Calculated properties

CaLaIn (P6_3/mmc) was studied in r2SCAN (remark: metallic, and in good metals electrons carry most of the heat), where its Pugh's ductility index (B/G) equals 1.51, its P-wave velocity VP equals 3.86 km/s, its transverse elastic wave velocity vt equals 2.29 km/s, its mean sound velocity vm equals 2.54 km/s, its Debye temperature TD equals 238 K and its glass limit of κ_lat equals 0.46 W m-1 K-1.
ScSn2 (I4_1/amd) was studied in r2SCAN, where its Drude plasma energy ħΩ_p equals 4.12 eV, its rms band velocity at the Fermi level equals 5.50 ×10⁵ m/s, its resistivity–mean free path product (ρλ) equals 17.5 ×10⁻¹⁶ Ω m², its minimum plasma frequency equals 2.80 eV, its maximum Drude plasma frequency equals 4.64 eV and its resistivity–mean free path product along the best axis equals 13.9 ×10⁻¹⁶ Ω m².
Within r2SCAN+rVV10, Ba4BiI3 (P2/c) is found to have a density of states at the Fermi energy including spin-orbit interaction of 0.49 per eV per atom.
Pt5Zn (Cmmm) was studied in r2SCAN, where its ΔEf equals -0.27 eV per atom.
Within r2SCAN+rVV10, Ba2ScInS5 (Cmc2_1) is found to have a magnitude of the In quadrupole coupling constant of 207 MHz and a maximum indium nuclear quadrupole resonance (NQR) frequency of 32.9 MHz.
BiInSe3 (Cmc2_1) was studied in r2SCAN+rVV10, where its dE_g/dP equals -177 meV/GPa, its calculated hydrostatic deformation potential of the gap (dE_g/dlnV) equals 4.34 eV and its modulus of hydrostatic compression equals 24.6 GPa.
C12H20O2 (P2_1) was studied in r2SCAN+rVV10, where its m*h,b equals 5.3 m_e and its effective hole mass along a direction 3° from the a axis equals 6.7 m_e.
Within r2SCAN shifted to the HSE06 gap, Bi3Mg2Sb3O14 (R-3m) is found to have a long-wavelength index of refraction of 2.14, an optical dielectric constant of 4.57, a refractive index at 589 nm of 2.20, a Δn(λ → ∞) of 0.003, a birefringence at 589 nm of 0.005 and an Abbe number of 26.
Zr2TiZnN (P4/mmm) was studied in r2SCAN, where its volume per atom equals 16.2 Å³/atom.
FeNi5Ir2 (Pbam) was studied in r2SCAN, where its magnetization M equals 1.04 μB/atom.
Within r2SCAN, Ba2IrPtGe (P4/nmm) is found to have an imaginary part of the interband dielectric function at 0.5 eV of 26, an imaginary part of the interband dielectric function at 0.75 eV of 22, an imaginary part of the interband dielectric function at 1 eV of 12, an imaginary part of the interband dielectric function at 1.25 eV of 13, an imaginary part of the interband dielectric function at 1.5 eV of 12 and an imaginary part of the interband dielectric function at 2 eV of 9.9.
Within r2SCAN+rVV10, Ag2HgGeTe4 (I-42m) is found to have a shear modulus μ of 13.1 GPa, an E of 36.0 GPa, a negative ratio of transverse to axial strain of 0.37, a density ρ of 6.56 g/cm^3, a modulus of hydrostatic compression of 45.6 GPa and an elastic anisotropy (universal index) of 0.99.